Calculated properties

Calculations on one H2O molecule in x = 1.75 composition of a-SiOₓ modeled by Si40O70 (deepest energy well in a single cell, centered 2.71 Å from the closest atom of the undisturbed matrix, with a closest contact of 2.06 Å between H and O) with PBE0-D3(BJ) on r2SCAN+rVV10 geometries (remark: not checked against measurements; the glass is a bond-switching model) yield a solution energy (from the free gas, negative if bound) of -0.59 eV.

With RPBE//rev-vdW-DF2, we obtain for the dissociation step *I2 → 2 *I on the (110) facet of NiAl terminated by both Al and Ni (remark: no saddle, as the path falls straight to the products; a reactant or product has no intact minimum) an energy of the proposed path's top relative to the gas-phase reactant of -1.55 eV.

With r2SCAN ΔSCF on r2SCAN+rVV10 geometries, we obtain for an F atom (bonded to 3 Mo of the surface) of the adsorbed product of the step WF6 → WF5* + F* on pristine molybdenum (110) substrate (adsorbate coverage of 0.89 per nm²) (remark: not checked against measurements; the product may have lower forms) a core-level F 1s binding-energy shift (relative to F bonded to W in gaseous WF6, after adding the adsorbate-free surface's work function) of -4.11 eV, an initial-state part of the F 1s shift (relative to F bonded to W in gaseous WF6, after adding the adsorbate-free surface's work function) of -0.88 eV and a final-state (screening) part of the F 1s shift (relative to F bonded to W in gaseous WF6, after adding the adsorbate-free surface's work function) of -3.23 eV.

Calculations on the reaction [C2H3O2]* + Hf(NMe2)4 → NMe2* + [C2H3O2]Hf(NMe2)3* (Hf(NMe2)4 = tetrakis(dimethylamido)hafnium) at a full inhibitor layer of acetic acid (bound by AcOH + OH* → C2H3O2* + H2O; 4.5 per nm²), less one molecule per cell, on hydroxylated ZrO2(-111) in the monoclinic phase, with 4.5 bridging OH/nm² (in-plane cell area 1.33 nm²) with r2SCAN+rVV10 (remark: not checked against measurements; an unconfirmed saddle) yield a transition-state energy (relative to the separated reactants) of 0.12 eV and an activation barrier (from the adsorbed state) of 1.21 eV.

Calculations on the •Ga≡N3 defect near the interface of Si3N4 on polar-face GaN (0.6 Å into the GaN from interface 1, the Ga face, (0001), of GaN against Si3N4, total charge 0, reaction: among the atoms of Ga-H + HF, a step that breaks Ga-H, Ga-F, Si-F and N-H and forms Ga-F and H-H) with HSE06 (remark: one path at one site in one model; not checked against measurements) yield an energy of the initial state relative to the neutral passivated site alone and HF in the gas of -0.57 eV, an energy of the final state relative to the neutral passivated site alone and HF in the gas of -0.01 eV and a reaction energy from separated reactants to separated products of -0.86 eV.

With r2SCAN ΔSCF on HSE06 geometries, we obtain for the mean line of the regular O atoms inside the amorphous InGaZnO4 in a stack of amorphous InGaZnO4 with an amorphous SiO2 overlayer (remark: one small model of the interface) a core-level O 1s binding energy (from the valence band maximum of amorphous InGaZnO4, calibrated to one measured line) of 528.65 eV.

With r2SCAN + transition-state theory, we obtain for interstitial H in a non-crystalline In-Ga-Zn mixed oxide (In:Ga:Zn = 1:3:6 by moles of metal) (simulation cell of 154 atoms, sample ID 7) (remark: a learned potential made the glass; the activation energy is too high, to judge by measurements) a log10 of the defect's diffusivity in cm²/s (at 100 °C, Fermi level at the conduction band minimum, with trapping at charge -1) of -16.2, a log10 of the defect's diffusivity in cm²/s (at 200 °C, Fermi level at the conduction band minimum, with trapping at charge -1) of -13.1, a log10 of the defect's diffusivity in cm²/s (at 300 °C, Fermi level at the conduction band minimum, with trapping at charge -1) of -11.0 and a log10 of the defect's diffusivity in cm²/s (at 400 °C, Fermi level at the conduction band minimum, with trapping at charge -1) of -9.6.

Calculations on the gas-phase dissociation HMe-amd⁺ → CH3NC(CH3)NH⁺ (rearranged) + CH3 (parent molecule: N,N'-dimethylacetamidine) with ωB97M-V//ωB97X-D3(BJ) (remark: not checked against measurements) yield a dissociation energy at 0 K of 1.83 eV.

With transition-state theory on r2SCAN+rVV10, we obtain for the reaction Si3H8(g) → SiH(SiH3)2* + H* (dissociative adsorption) at neighbouring atoms of two dimers in one row (bare Si and bare Si) on bare silicon (001) wafer surface, 2×1 reconstructed (in-plane supercell area 2.36 nm²) (remark: this method missed its lab check on barriers; a barrierless path may exist; a state with two lone dangling bonds may have a lower, spin-polarized form) a log10 of the rate constant of crossing the barrier in s⁻¹ (from the adsorbed state, 800 °C) of 10.8 and a log10 of the rate constant of crossing the barrier in s⁻¹ (from the adsorbed state, 1000 °C) of 11.1.

Calculations on dissociative electron ionisation of an isolated GeClI molecule giving neutral GeCl, I⁺ and 2 outgoing electrons with B2GP-PLYP-D3(BJ)//ωB97X-D3(BJ) (remark: not checked against measurements) yield a thermochemical threshold energy at 0 K of 13.06 eV.

With r²SCAN, we obtain for gallium sesquioxide (C2/m) (β-Ga2O3 structure, b < c < a, β = 104°, (100)[010] shear, other stress components relaxed) a volume change (at 1.4% shear strain) of 0.0 %, a volume change (at 3.5% shear strain) of 0.0 %, a volume change (at 7% shear strain) of 0.0 %, a volume change (at 10.5% shear strain) of 0.0 %, a volume change (at 12.2% shear strain) of 0.1 % and a volume change (at 14% shear strain) of 0.1 %.

Calculations on Si2Cl6 adsorbed on the (110) facet of Mo3Si with Si as the terminating layer with detailed balance with unit sticking on r2SCAN+rVV10//rev-vdW-DF2 (remark: the same calculation in rev-vdW-DF2 missed its lab check on binding energies) yield a log10 of the desorption rate constant in s⁻¹ (200 °C) of 10.4, a log10 of the desorption rate constant in s⁻¹ (300 °C) of 11.5 and a log10 of the desorption rate constant in s⁻¹ (400 °C) of 12.3.